First-principles data

Q: What does r²SCAN give for Ge_Si in NbNiSi in P4/nmm, tetragonal (1 in 8)?
A: The lattice parameter along the a axis is 3.561 Å, the c-axis length is 6.425 Å, the mean dopant-site bond length (CN = 4) is 2.360 Å and the relative change in mean atomic volume is 0.720 %.

Task: estimate the HSE06 result for Se_V in high-pressure delta-V2O5 (1 in 8).
Answer: lattice parameter along the a axis 11.78 Å, unit-cell edge length b 4.678 Å, c-axis length 5.506 Å, mean dopant-site bond length (CN = 3) 1.670 Å and relative change in mean atomic volume 3.309 %

Task: estimate the r²SCAN+rVV10 result for Pb substituting for Sb (site 2 of 3) in Ge2BiSb3Te8 in Cm (1 in 9).
Answer: lattice parameter along the a axis 7.403 Å, unit-cell edge length b 4.255 Å, mean dopant-site bond length (CN = 6) 3.166 Å and relative change in mean atomic volume -0.268 %

Q: What does PBEsol give for Pd3Ag2Sb in P2/m, monoclinic?
A: The lattice parameter along the a axis is 4.203 Å, the unit-cell edge length b is 3.746 Å, the c-axis length is 6.530 Å, the ρ_calc is 11.20 g/cm3, the mean nearest-neighbour distance is 2.755 Å and the average distance between Ag and its 12 nearest neighbours is 2.851 Å.

Task: estimate the r²SCAN result for Au_Pt (6-fold site) in La3Pt4Ga4 in C2/m, monoclinic (1 in 12).
Answer: lattice parameter along the a axis 8.473 Å, unit-cell edge length b 14.54 Å, c-axis length 4.245 Å, mean dopant-site bond length (CN = 6) 2.729 Å and relative change in mean atomic volume 0.549 %

Task: estimate the r²SCAN result for Hg_Al in Ta2AlC MAX phase (1 in 8).
Answer: lattice parameter along the a axis 3.083 Å, c-axis length 14.02 Å, mean dopant-site bond length (CN = 12) 2.994 Å and relative change in mean atomic volume 1.068 %

Q: What does r²SCAN give for W4Rh5Zn in P4/mmm, tetragonal?
A: The lattice parameter along the a axis is 2.758 Å and the c-axis length is 18.89 Å.

Task: estimate the r²SCAN result for In4Al4P5Sb3 in Pm.
Answer: lattice parameter along the a axis 8.408 Å, unit-cell edge length b 4.187 Å and c-axis length 12.50 Å